First-principles data

B_C near the interface of SiO2 with the polar (0001) and (000-1) faces of 4H-SiC (6.4 Å into the 4H-SiC from interface 1, the Si face, (0001), of 4H-SiC against SiO2) was studied in r2SCAN (remark: one site in one model; one charge is only metastable; the same calculation in HSE06 missed its lab check), where its +1/0 trap level above the valence band edge of 4H-SiC equals -0.13 eV.